alpha-quartz SiO2 (P3221), B on Si's site next to B on Si's site, charge -1, C1 symmetry by PBEsol at r²SCAN's lattice → avg. B–O separation (3 O neighbours, B of the defect nearer to its closest O) 1.456 Å, ⟨d(B–O)⟩ (3 neighbors, defect B with the larger minimum B–O distance) 1.458 Å